- EuPt<sub>2</sub> [Fd-3m], (111) slab, terminated by half a layer of Pt, with Eu beneath: r2SCAN electron work function 2.91 eV
- ScCuAu [I4mm], (101) slab, Cu-terminated, with Au beneath: r2SCAN electron work function 4.24 eV
- LaIr<sub>5</sub> [P6/mmm], (11-20) slab, terminated by 2 Ir, with LaIr<sub>3</sub> beneath: r2SCAN electron work function 4.29 eV
- Y<sub>4</sub>IrIn [F-43m], (100) slab, terminated by half a layer of In, with Y beneath: r2SCAN electron work function 3.47 eV
- GdNi<sub>4</sub>P<sub>2</sub> [P4<sub>2</sub>/mnm], (100) slab, terminated by half a layer of Gd, with Ni beneath: r2SCAN electron work function 2.79 eV
- GdCuGe [P6<sub>3</sub>/mmc], (0001) slab, Gd-terminated, with CuGe beneath: r2SCAN electron work function 3.26 eV
- Y<sub>4</sub>C<sub>7</sub> [P2<sub>1</sub>/c], (010) slab, C-terminated, with Y beneath: r2SCAN electron work function 4.63 eV
- TaMn<sub>2</sub> Laves phase, (0001) slab, terminated by 3 Mn, with Ta beneath: r2SCAN electron work function 4.26 eV
- ScRhZn4 [F-43m], (110) surface, ending in half a plane of Zn over ScRhZn2: r2SCAN electron work function 4.26 eV
- RhAu<sub>2</sub>Zn<sub>3</sub> [P4/mmm], (001) slab, terminated by half a layer of Zn, with Au, Zn and Rh beneath: r2SCAN electron work function 3.91 eV
- Ti<sub>7</sub>P<sub>4</sub> [C2/m], (001) slab, Ti-terminated, with Ti and P beneath: r2SCAN electron work function 3.55 eV
- ThCr2Si2-type LaCo<sub>2</sub>P<sub>2</sub>, (103) slab, Co-terminated, with P beneath: r2SCAN electron work function 3.68 eV
- TaCoP [Pnma], (210) slab, P-terminated, with Ta beneath: r2SCAN electron work function 4.39 eV
- Ag<sub>3</sub>TiSe<sub>4</sub> [P-43m], (111) slab, terminated by 3 Ag, with Se beneath: r2SCAN+rVV10 electron work function 6.07 eV
- Ca3ScAl8 [R3m], (10-11) surface, ending in Ca over 3 Al, Ca, Al and Sc: r2SCAN electron work function 3.20 eV
- LuCuAs<sub>2</sub> [P4/nmm], (001) slab, terminated by half a layer of As, with Lu beneath: r2SCAN electron work function 5.08 eV